HfZrTi2N4 (P4mm) / r2SCAN+rVV10 / V/N 10.7 A^3/atom
NbWCo4 (F-43m) / r²SCAN / V/N 12.7 A^3/atom
Al5In3Se8 (Cm) / HSE06+D3 / V/N 27.0 A^3/atom
Sr2Mg2Zn3CuSi4 (Cm) / GGA-PBEsol / V/N 19.0 A^3/atom
Co7IrGe8 (R3) / r²SCAN / V/N 12.4 A^3/atom
AgAuB2O4 (C2) / BLYP+D3(BJ) (remark: doubtful: it relaxed to a cell whose proportions differ from the given one's by over 8%) / V/N 12.6 A^3/atom
Ag4SnSb (P4/mmm) / GGA-PBEsol / V/N 19.5 A^3/atom
Al8PNAs2Bi2Sb2 (Pm) / PET-OMAD-S (machine-learned potential) / V/N 24.9 A^3/atom